Computed values

* pristine Rh(111), reaction SiMe3(NMe2) → SiMe3* + NMe2* (SiMe3(NMe2) = (dimethylamino)trimethylsilane), 0.99 nm² cell: optB88-vdW//r2SCAN+rVV10 (remark: not checked against measurements; its electronic state is in doubt; r2SCAN+rVV10's magnetism here may be an artefact) reaction energy from the separated reactants to the adsorbed products -1.54 eV
* bare TiN(100) surface, H2 adsorbed on a full inhibitor layer of butyltrihydroxysilane (bound by Si(nBu)(OH)3 → SiC4H11O3* + ½ H2; 5.6 per nm²), 1.78 nm² cell: r2SCAN+rVV10 (remark: this method missed its lab check on layers' densities and losses) molecular adsorption energy, E(surface + molecule) − E(surface) − E(molecule) -0.03 eV
* native-oxide model for ruthenium consisting of a disordered RuO2 layer on Ru(0001) with 3.8 OH per square nanometre, reaction HfCl4 → HfCl3* + Cl* at a full inhibitor layer of pyridine (bound by pyridine → pyridine*; 1.9 per nm²), 1.57 nm² cell, gas at 10 Pa: transition-state theory on optB88-vdW//r2SCAN+rVV10 (remark: not checked against measurements; an upper limit; its electronic state is in doubt; one patch of a glass that a learned potential made; the reference layer relaxed to a lower form; with estimated vibrations) log10 γ (γ = reaction probability per collision) at 250 °C 0.0
* amorphous HfO2 surface with an OH density of 6.7 nm⁻², reaction O-H* + GaMe3 → O-GaMe2* + CH4 (GaMe3 = trimethylgallium) at a full inhibitor layer of (dimethylamino)trimethylsilane (bound by SiMe3(NMe2) + H* → SiC3H9* + C2H7N; 2.5 per nm²), less one molecule per cell,, 1.19 nm² cell, gas at 10 Pa: transition-state theory on HSE06-D3(BJ)//r2SCAN+rVV10 (remark: not checked against measurements; one patch of a glass that a learned potential made; with estimated vibrations) activation energy for reaction out of the adsorbed state from the Arrhenius equation at 250 °C 0.38 eV, log10 of the rate constant from the adsorbed state in s⁻¹ at 250 °C 9.5, log10(k_−1/s⁻¹) for the reverse step at 250 °C -7.0, −k_B d ln k_des/d(1/T) of the gaseous product at 250 °C 0.20 eV, decadic logarithm of the rate constant for release of the gaseous product from the surface in s⁻¹ at 250 °C 10.7, log10 γ (γ = reaction probability per collision) at 250 °C -0.1
* pristine Ru(0001), reaction Ru(EtCp)2 → C14H17Ru* + H* (by C-H scission; Ru(EtCp)2 = bis(ethylcyclopentadienyl)ruthenium) at a full inhibitor layer of butylsilane (bound by SiH3(nBu) → SiC4H10* + H2; 6.3 per nm²), less one molecule per cell,, 1.57 nm² cell, gas at 10 Pa: transition-state theory on r2SCAN+rVV10 (remark: not checked against measurements; from a constrained structure, not a true saddle; the final products' energy is unknown; the reference layer relaxed to a lower form; with estimated vibrations) log10 of the site-normalized net reaction rate in s⁻¹ at 150 °C, with competing channels neglected -48.2, log10 of the site-normalized net reaction rate in s⁻¹ at 250 °C, with competing channels neglected -39.3, log10 of the site-normalized net reaction rate in s⁻¹ at 350 °C, with competing channels neglected -33.2
* amorphous MoO3 with an OH density of 4.1 nm⁻², as a model of native Mo oxide, reaction O-[C4H12NSi]* + MoCl5 → O-MoCl4* + [C4H12NSi]Cl at a full inhibitor layer of bis(dimethylamino)dimethylsilane (bound by SiMe2(NMe2)2 + H* → SiC4H12N* + C2H7N; 2.0 per nm²), less one molecule per cell,, 1.46 nm² cell, gas at 10 Pa: transition-state theory on r2SCAN+rVV10 (remark: not checked against measurements; an unconfirmed saddle; one patch of a glass that a learned potential made; with estimated vibrations) log10 of the site-normalized net reaction rate in s⁻¹ at 250 °C, with competing channels neglected -3.9, log10 of the site-normalized net reaction rate in s⁻¹ at 400 °C, with competing channels neglected -2.8, log10 of the site-normalized net reaction rate in s⁻¹ at 550 °C, with competing channels neglected -2.3
* bare NiAl(110) surface, HfCl4 adsorbed on a full inhibitor layer of butanethiol (bound by BuSH → C4H9S* + ½ H2; 6.5 per nm²), less one molecule per cell,, 0.92 nm² cell, gas at 10 Pa: transition-state theory on optB88-vdW//r2SCAN+rVV10 (remark: not checked against measurements; the reference layer relaxed to a lower form; with estimated vibrations) log10 θ_eq of the intact molecule at 250 °C, neglecting reactions -8.2
* β-Si3N4(0001) with 6.0 OH and 6.0 NH per nm², reaction O-H* + Ru(C6H6)(chd) → O-Ru(chd)(C6H6·H)* (Ru(C6H6)(chd) = (benzene)(1,3-cyclohexadiene)ruthenium), 1.50 nm² cell: optB88-vdW//r2SCAN+rVV10 (remark: r2SCAN+rVV10 missed its lab check on barriers; a lower path may exist; the slab has a lower form) activation energy from the adsorbed state 1.41 eV, transition-state energy relative to the separated reactants 0.55 eV
* amorphous Al2O3 with 7.2 OH per nm², reaction O-H* + Si3H8 → O-SiH(SiH3)2* + H2, 1.11 nm² cell, gas at 10 Pa: transition-state theory on HSE06-D3(BJ)//r2SCAN+rVV10 (remark: r2SCAN+rVV10 missed its lab check on sticking probabilities; a higher saddle may lie on the way; an unconfirmed saddle; an upper limit; from a constrained structure, not a true saddle; includes a surface proton's move; one patch of a glass that a learned potential made; other bonds change too; the slab has a lower form) log10 of the rate constant from the adsorbed state in s⁻¹ at 250 °C 0.8
* pristine Mo(110), reaction C8H18O3P* + H2 → OctPO3H2 + H* at a full inhibitor layer of octylphosphonic acid (bound by OctPO3H2 → PC8H18O3* + ½ H2; 5.9 per nm²), 1.54 nm² cell: RPBE//r2SCAN+rVV10 (remark: r2SCAN+rVV10 missed its lab check on layers' densities and losses) transition-state energy relative to the separated reactants 1.44 eV, reaction energy from the separated reactants to the adsorbed products 1.42 eV, ΔE_r for non-interacting reactants going to non-interacting products, with the surface annealed -4.42 eV
* pristine Cu(111), reaction HfCp2Me2 → HfC11H13* + CH3* (HfCp2Me2 = bis(cyclopentadienyl)dimethylhafnium) at a full inhibitor layer of pyridine (bound by pyridine → C5H4N* + ½ H2; 4.7 per nm²), less one molecule per cell,, 1.48 nm² cell, gas at 10 Pa: transition-state theory on rev-vdW-DF2//r2SCAN+rVV10 (remark: not checked against measurements; a surface atom is drawn up, over an unknown barrier; from a constrained structure, not a true saddle; with estimated vibrations) log10 of the rate constant from the adsorbed state in s⁻¹ at 250 °C -24.5
* Si(100)-(2×1), with one H on each dimer atom versus amorphous SiO2 with 4.1 OH per nm², initial uptake of SnCl4 with no inhibitor, precursor at 10 Pa: transition-state theory on optB88-vdW//r2SCAN+rVV10 (no better than guessing on published processes) (remark: r2SCAN+rVV10 missed its lab check on sticking probabilities; first steps on ideal surfaces, not a film's selectivity; one patch of a glass that a learned potential made; the slab has a lower form; this approach missed its lab check on selectivity; uptake on H-terminated Si is rough; uptake on SiO2 may be too low) log10 of the uptake rate on hydrogen-terminated silicon relative to SiO2 at 400 °C -3.9, log10 of the uptake rate on hydrogen-terminated silicon relative to SiO2 at 550 °C -2.9
* amorphous SiO2 surface with an OH density of 4.1 nm⁻², reaction O-[C4H12NSi]* + Mo(NMe2)4 → O-Mo(NMe2)3* + [C4H12NSi]NMe2 (Mo(NMe2)4 = tetrakis(dimethylamido)molybdenum) at a full inhibitor layer of bis(dimethylamino)dimethylsilane (bound by SiMe2(NMe2)2 + H* → SiC4H12N* + C2H7N; 2.1 per nm²), 1.45 nm² cell: r2SCAN+rVV10 (remark: not checked against measurements; its electronic state is in doubt; one patch of a glass that a learned potential made; the slab has a lower form) reaction energy from the separated reactants to the adsorbed products 0.94 eV
* bare TaN(100) (cubic, distorted), reaction [C6H6N]* + Hf(NMe2)4 → NMe2* + [C6H6N]Hf(NMe2)3* (Hf(NMe2)4 = tetrakis(dimethylamido)hafnium) at a full inhibitor layer of aniline (bound by aniline → C6H6N* + ½ H2; 3.9 per nm²), less one molecule per cell,, 1.54 nm² cell, gas at 10 Pa: transition-state theory on r2SCAN+rVV10 (remark: not checked against measurements; an upper limit; from a constrained structure, not a true saddle; its electronic state is in doubt; the final products' energy is unknown; the ideal slab's distortion is peculiar to this cell; the true top may be higher; with estimated vibrations) log10 of the site-normalized net reaction rate in s⁻¹ at 150 °C, with competing channels neglected -28.1, log10 of the site-normalized net reaction rate in s⁻¹ at 250 °C, with competing channels neglected -24.4, log10 of the site-normalized net reaction rate in s⁻¹ at 350 °C, with competing channels neglected -21.9
* hydroxylated monoclinic ZrO2(-111) facet bearing 4.5 bridging OH groups per square nanometer, reaction [C2H5O]* + MoCl5 → Cl* + [C2H5O]MoCl4 at a full inhibitor layer of ethanol (bound by EtOH + OH* → C2H5O* + H2O; 4.5 per nm²), less one molecule per cell,, 1.33 nm² cell, gas at 10 Pa: transition-state theory on r2SCAN+rVV10 (remark: not checked against measurements; in the adsorbed product the ligand only bridges to the surface; with estimated vibrations) −k_B d ln k_des/d(1/T) of the gaseous product at 400 °C 1.16 eV, log10 of the product desorption prefactor in s⁻¹ (400 °C) 19.3, decadic logarithm of the rate constant for release of the gaseous product from the surface in s⁻¹ at 400 °C 10.6
* Cu2O(100) with 5.6 bridging OH per nm² (a model of copper's native oxide), carrying the product of Ru(C6H6)(chd) → C12H13Ru* + H* (by C-H scission, and then H2O leaves to the gas, taking the surface's OH with it), reaction Ru(chd)(C6H5)* + H2 → Ru(C6H5)(H2)* + chd (with the co-reactant's H-H bond parted), 1.43 nm² cell, gas at 10 Pa: transition-state theory on HSE06-D3(BJ)//r2SCAN+rVV10 (remark: not checked against measurements; a higher saddle may lie on the way; a lower path may exist; an unconfirmed saddle; the precursor's own reaction is doubtful; the saddle may be that of another motion; with estimated vibrations) log10 of the site-normalized net reaction rate in s⁻¹ at 150 °C, with competing channels neglected -10.1, log10 of the site-normalized net reaction rate in s⁻¹ at 250 °C, with competing channels neglected -7.5, log10 of the site-normalized net reaction rate in s⁻¹ at 350 °C, with competing channels neglected -5.6, log10 of the site-normalized net reaction rate in s⁻¹ at 450 °C, with competing channels neglected -4.3
* pristine W(110), bis(ethylbenzene)molybdenum adsorbed on a full inhibitor layer of butanethiol (bound by BuSH → C4H9S* + ½ H2; 6.1 per nm²), less one molecule per cell,, 1.48 nm² cell, gas at 10 Pa: transition-state theory on r2SCAN+rVV10 (remark: not checked against measurements; a structure isn't fully relaxed; the reference layer relaxed to a lower form; with estimated vibrations) log10 θ_eq of the intact molecule at 250 °C, neglecting reactions -9.5
* amorphous WO3 with 4.1 OH per nm² (a model of tungsten's native oxide), carrying the product of O-H* + Ru(EtCp)(dmpd) → O-Ru(EtCp)* + Hdmpd, reaction Ru(EtCp)* + H2 → RuH* + EtCpH, 1.46 nm² cell: optB88-vdW//r2SCAN+rVV10 (remark: not checked against measurements; a lower path may exist; one patch of a glass that a learned potential made; the precursor's own reaction is doubtful) activation energy from the adsorbed state 1.04 eV, transition-state energy relative to the separated reactants 0.69 eV
* OH-passivated 4H-SiC(0001) (one Si–OH bond per topmost Si), reaction O-H* + Ru(PhEt)(Et-chd) → O-Ru(PhEt)(Et-chd·H)* (Ru(PhEt)(Et-chd) = (1-ethyl-1,4-cyclohexadiene)(ethylbenzene)ruthenium), 0.98 nm² cell, gas at 10 Pa: transition-state theory on optB88-vdW//r2SCAN+rVV10 (remark: r2SCAN+rVV10 missed its lab check on sticking probabilities; a lower path may exist; crowded by its periodic images; on the hexagonally stacked one of this polytype's two terraces) activation energy for reaction out of the adsorbed state from the Arrhenius equation at 250 °C 1.79 eV, log10 of the rate constant from the adsorbed state in s⁻¹ at 250 °C -4.4, log10(k_−1/s⁻¹) for the reverse step at 250 °C 8.5, log10 of the forward rate per site in s⁻¹ at 250 °C, ignoring the reverse reaction -8.4
* La2O3(0001) (hexagonal, hydroxylated, 10.0 OH/nm²), MoO2Cl2 adsorbed, 1.20 nm² cell, gas at 10 Pa: transition-state theory on ωB97M-V//r2SCAN+rVV10 (remark: not checked against measurements; includes a surface proton's move; the slab has a lower form; the surface has many forms, and lower ones may exist) log10 θ_eq of the intact molecule at 250 °C, neglecting reactions 0.0
* pristine Ir(111), tetrakis(dimethylamido)hafnium adsorbed on a full inhibitor layer of aniline (bound by aniline → aniline*; 1.3 per nm²), less one molecule per cell,, 1.59 nm² cell: r2SCAN+rVV10 (remark: not checked against measurements) molecular adsorption energy, E(surface + molecule) − E(surface) − E(molecule) -3.29 eV
* H/Co(0001) (θ = 1 ML, fcc hollows), reaction Mo(CO)6 → Mo(CO)5* + CO*, 0.84 nm² cell: RPBE//r2SCAN+rVV10 (remark: r2SCAN+rVV10 missed its lab check on barriers) activation energy from the adsorbed state 1.81 eV, transition-state energy relative to the separated reactants 2.06 eV